1. polar orthorhombic (Pca21) HfO2 with La on 6.25% of the cation sites and compensating vacancies on 1.56% of the O sites, (001) film at -1% biaxial strain, one quasi-random Hf30La2O63 cell, uniform polarization reversal through the tetragonal structure: r2SCAN+rVV10 (remark: the tetragonal structure is distorted) volume per cation site (at the transition state) 33.42 Å³, computed band gap (at the transition state) 4.64 eV
2. Pd substituting for Ru in amorphous Ru$_{70}$Ta$_{30}$, averaged over sites: r²SCAN (remark: not checked against measurements; a learned potential made the glass) substitution energy (against bulk Pd and bulk Ru) 0.19 eV
3. free-standing (001) slab of polar orthorhombic (Pca21) Hf$_{0.5}$Zr$_{0.5}$O$_2$ with 6 cation layers, polar axis c, Hf and Zr in alternate planes, 1×2 cell, with 2 × (OH⁻ added on the positive face and H⁺ added on the negative face), doped with 1 Ge for Hf per 53 Å² cell, dopants in the middle layers: r2SCAN+rVV10 (remark: not checked against measurements) mean change on doping in the bond vectors of cation layer 1 (counted from the polarization's positive face) 0.03 Å, mean change on doping in the bond vectors of cation layer 2 (counted from the polarization's positive face) 0.04 Å, mean change on doping in the bond vectors of cation layer 3 (counted from the polarization's positive face) 0.12 Å, mean change on doping in the bond vectors of cation layer 4 (counted from the polarization's positive face) 0.23 Å, mean change on doping in the bond vectors of cation layer 5 (counted from the polarization's positive face) 0.10 Å, mean change on doping in the bond vectors of cation layer 6 (counted from the polarization's positive face) 0.06 Å
4. zinc(II) sulfide (F$\bar{4}$3m), lithium on the zinc site at the undissociated screw dislocation, Burgers vector 1/2⟨110⟩, line along ⟨110⟩, core structure: shuffle set, in the middle of a six-membered ring, one defect per 15.2 Å of line: HSE06 on r2SCAN geometries (remark: the same calculation in r2SCAN missed its lab check in Si) binding energy to the dislocation (positive if they attract, charge -1) 0.44 eV
5. tungsten mononitride (Pm$\bar{3}$m), vanadium interstitial defect: RPBE on r2SCAN geometries (remark: not checked against measurements) solution energy (against bulk V) -1.26 eV
6. hafnium zirconate (Pc), tungsten on the hafnium site complexed with an oxygen vacancy, polar orthorhombic phase, Hf and Zr in alternate (001) planes, charge +1, spin 1/2, on the O site with 2 Hf and 2 Zr at a mean 2.19 Å, about C1 symmetry, nucleus: Zr with 6 O at 2.03 to 2.34 Å, 3.35 Å from the atom with the most spin: HSE06 net spin on the atom (in its Voronoi cell) -0.009 electrons, net s spin on the atom (in its PAW sphere) -0.001 electrons, net p spin on the atom (in its PAW sphere) -0.001 electrons, net d spin on the atom (in its PAW sphere) -0.001 electrons
7. Cu$_3$Al (Pmmn), freestanding [010]-oriented nanowire, 0.49 nm in diameter,, with a the shorter of a and b, 8 atoms per period, composition Al$_2$Cu$_6$: r²SCAN (remark: magnetic here, unlike the bulk, perhaps spuriously; another spin state competes) largest atomic magnetic moment 0.02 μB, lowest atomic magnetic moment (negative if opposed to the largest) 0.01 μB, net sum of the atomic magnetic moments (per 8-atom cell) 0.14 μB
8. Al-site-doped AlP (F-43m) with 3.8×10²⁰ C atoms per cm³ (1.56% of that sublattice), periodic dopants in the neutral charge state, lattice vectors of the r2SCAN-relaxed undoped host, spin-orbit effects omitted: TASK on r2SCAN geometries (remark: not checked against measurements) band velocity relative to the undoped band's (corrected for the array's band folding, conduction band, at the level that one electron per dopant would reach) 0.89, spectral weight kept by the unfolded band (conduction band, at the level that one electron per dopant would reach) 83 %, share of the band on C (conduction band, at the level that one electron per dopant would reach) 5.7 %, share of the band on the replaced atom before doping (conduction band, at the level that one electron per dopant would reach) 0.8 %
9. a bilayer of HfSSe (S-Hf-Se from the bottom) on SnS2 in AbC CbA stacking, sites lettered from the bottom, anions in capitals, strained to a common lattice: rev-vdW-DF2 (remark: not checked against measurements) electrostatic potential step (vacuum above minus below) -69.9 mV
10. cyclo[C(CH$_2$CH$_3$)CH$_2$CH$_2$CH$_2$CH]* on Ir(100): detailed balance with unit sticking on rev-vdW-DF2 (remark: this method missed its lab check on binding energies) log10 of the desorption rate constant in s⁻¹ (200 °C) -1.4, log10 of the desorption rate constant in s⁻¹ (300 °C) 2.0, log10 of the desorption rate constant in s⁻¹ (400 °C) 4.4
11. Pt(CH2CHCH2)2 adsorbed on Si-terminated PtSi(011) (axes b < a < c) precovered with 3.8 CH3 per nm², A = 1.58 nm²: rev-vdW-DF2 (remark: the layer rearranges into a higher form than its reference, and a lower one may exist) shortest bond from adsorbate Pt to surface Si 2.38 Å, shortest bond from adsorbate Pt to surface Pt 2.97 Å, shortest bond from adsorbate C to surface Si 1.91 Å, longest Pt-C bond length within the adsorbate 2.33 Å, longest C-C bond length within the adsorbate 1.51 Å
12. O vacancy with 2 N in place of 2 O beside it near the interface of orthorhombic HfO2(100) on amorphous SiO2, 0.7 Å from interface 1, on the orthorhombic HfO$_2$ side: HSE06 (remark: one site in one model) net spin moment (charge state 0) 0.00 μB